Computed values

a-InGaZnO<sub>4</sub> obtained at a quenching rate of 270 K ps⁻¹, Zn atom (bonded to 4 O; 3.69 Å from the defect) at an O vacancy (charge 0; the missing O was bonded to 2 In, 1 Ga and 1 Zn; nearest metals Ga at 1.5 Å, Zn at 2.2 Å, In at 2.3 Å, In at 2.8 Å and Ga at 3.3 Å) / HSE06 on r²SCAN geometries (remark: such values missed their lab check; a learned potential made the glass) / ⁶⁷Zn NMR quadrupolar coupling parameter C_Q 24.6 MHz